Computed values

Formula  System  Theory  Remark  O 1s BE (vs. E_vac of the adsorbate-free surface, one-point calibration to experiment) [eV]  ΔE_B(O 1s) relative to the substrate line [eV]
SiO₂ (amorphous, 4.1 surface OH per nm²)  O atom (in O2S; bonded to S, and to Si of the surface; accepting an H bond from O) of reacted SO2 (inserted into a surface Si-O bond), surface coverage 0.69 nm⁻²  PBEsol ΔSCF on r²SCAN+rVV10 geometries  its lab check passed, but had no case like this; one small patch, and a learned potential made the glass; the surface is metastable, as it has a lower form; other products may be lower  538.98  0.82
HfO₂(1̄11) (monoclinic, hydroxylated, 2.3 terminal OH nm⁻² + 2.3 bridging OH nm⁻²)  surface O atom (bonded to Hf, and to Hf of the adsorbate; accepting an H bond from O; level with the adsorbate-free surface's top heavy atom) beside the adsorbed product of the step O-Hf(NEtMe)3* + H2O → O-Hf(NEtMe)2(OH)* + HNEtMe (earlier: Hf(NEtMe)4 binds at O-H and loses NEtMe as HNEtMe), surface coverage 0.76 nm⁻²  PBEsol ΔSCF on r²SCAN+rVV10 geometries  its lab check passed, but had no case like this; the product may have lower forms  535.24  -0.11